the reactant complex of the gas-phase abstraction Ni(tmeda)Cl2 + F → Ni(CH3N(CH3)CH2CHN(CH3)CH3)Cl2 + HF (doublet; tmeda: tetramethylethylenediamine) was studied in PW6B95-D3(BJ)//ωB97X-D3(BJ) (remark: not checked against measurements; spin-contaminated), where its ΔH_298 with respect to the isolated reactants equals -198.7 kJ/mol.
Within HSE06 ΔSCF, an In atom (bonded to 4 O at 2.02 to 2.08 Å; 2.1 Å from the defect's centre; 3.7 Å into the amorphous In2O3 from the interface) at an O vacancy with added 2 H (charge +4; 5.2 Å into the amorphous In2O3 from the interface) in a stack of a-HfO₂-coated a-In₂O₃ (remark: atoms' shifts narrowly missed their lab check; one small model of the interface; includes a wider rearrangement of the stack; an unsure alignment; the passivant doesn't stay bonded at the defect) is found to have an indium 3d binding energy minus its average over the interior of the amorphous In₂O₃ lacking the defect of 0.33 eV.
Within binary-encounter-Bethe (BEB) theory on G0W0 levels//ωB97X-D3(BJ), gaseous Al(iPr)3 (name: triisopropylaluminium) (remark: this method missed its lab check) is found to have a maximum total electron-impact ionization cross section of 31.0 Å².
Within RPBE//rev-vdW-DF2, the reaction Al(CH3)* → Al* + CH3* on Al/Cu-terminated η2-CuAl(001) (axes b < c < a) is found to have an activation energy from the adsorbed reactant of 0.63 eV.
Within r²SCAN-D4/SMD//B3LYP-D4, the aqueous etch step in which acetic acid breaks the Ti-O bond of the TiO₂ model cluster Ti(OH)₃-OTi(OH)₃ (3 further explicit waters, etchant at 1 mol/L, a path on which the metal first binds the new group) (remark: this method missed its lab check; the change with temperature is unreliable; rough, as its top isn't a saddle; B3LYP-D4 and ωB97M-V disagree, so the saddle may be misplaced; the metal has fewer neighbors than in many solids, so may react far more easily than its film; the metal may hold too few waters; ωB97M-V's barriers on metals are below measured ones; forms with a further bridge, which can be much lower, were left out) is found to have a log10(k_Eyring/s⁻¹) per bond at 80 °C with 1 mol/L etchant of 5.5.
A Zn atom (bonded to 4 O at 1.86 to 2.22 Å) in a-In-Zn-O (cation ratio In:Zn = 1:1) (defect-free, quenched sample 6) was studied in LAK on r²SCAN geometries (remark: such values missed their lab check; a learned potential made the glass), where its zinc-67 quadrupolar coupling C_Q equals 35.3 MHz.
a regular Si-Si bond with an added N atom near the SiO₂/Si₀.₇₅Ge₀.₂₅(001) interface, Si₀.₇₅Ge₀.₂₅ strained to Si (1.6 Å into the Si0.75Ge0.25 from interface 1) was studied in HISS (remark: one site in one model; one charge is only metastable; the defect moves or rebonds away from this site; its rebonding leaves an atom further out short of a bond; the same calculation in HSE06 missed its lab check), where its ε(+1/0) − E_VBM, Si₀.₇₅Ge₀.₂₅ equals 1.26 eV.
Within rev-vdW-DF2, loss of one I atom from adsorbed SiCl₂I to the surface, forming SiCl₂* and I*, on Si-terminated Mo₅Si₃(110) (remark: this method missed its lab check; the saddle is mainly another motion than the bond's breaking) is found to have an activation energy from the adsorbed reactant of 0.16 eV.
Within HSE06 ΔSCF, an O atom (bonded to 3 Zr at 2.05 to 2.11 Å; 2.3 Å from the defect's centre; 1.6 Å into the amorphous ZrO2 from the interface) at an O vacancy (charge -1; spin moment 1 μB; 1.9 Å into the amorphous ZrO2 from the interface) in a stack of amorphous ZrO2 on amorphous Al2O3 (remark: atoms' shifts narrowly missed their lab check; one small model of the interface; the mean of any spin-split line) is found to have an oxygen 1s binding energy minus its average over the interior of the amorphous ZrO₂ lacking the defect of -0.03 eV.
interstitial hydrogen near the interface between SiO₂ and Ge(001) (7.2 Å into the Ge from interface 2, bonded to 2 Ge at charge +1, bonded to 1 Ge at charge -1) was studied in HSE06 (remark: one site in one model), where its net magnetic moment (spin only) in charge state -1 equals 0.00 μ_B, its nearest-neighbour distance of the H atom (H–Ge), q = -1 equals 1.658 Å and its atomic charge of H in the intrinsic atomic orbital basis, charge state -1 equals -0.17 e.
Within HSE06 on r²SCAN+rVV10 geometries, a free-standing (001) film of 4 cation layers cut from polar orthorhombic (Pca21) Hf0.5Zr0.5O2 (polar axis c, Hf and Zr in alternate planes, with 2 H2O taken up on each face per 26 Å² cell) (remark: the same calculation in r2SCAN+rVV10 missed its lab check; includes the effect of the field from its faces' net charge; it may have no barrier to the lower form; rough, as the bare film leaves this phase; only metastable) is found to have an E_ads per H₂O on the clean slab (negative if exothermic) of -1.048 eV.
the gas-phase protolysis SiI(CH3)2(N(CH3)2) + HI → SiI2(CH3)(N(CH3)2) + CH4 was studied in r²SCAN-D4//ωB97X-D3(BJ) (remark: the same calculation in ωB97M-V missed its lab check on activation energies), where its activation enthalpy at 298 K relative to the separated reactants on the singlet surface equals 154.9 kJ/mol.